Formula	Symmetry	Case	Method	Result
YZn6Sb	P4/mmm	-	optPBE-vdW	DOS within ~0.2 eV of E_F 0.457 states/eV per atom
ordered Mg0.5Cd0.25Zn0.25Se	P-4m2	biaxially strained by +1% in the (110) plane	r²SCAN	total energy per atom referenced to zero strain 0.833 meV atom⁻¹; average in-plane stress (tensile positive) 0.508 GPa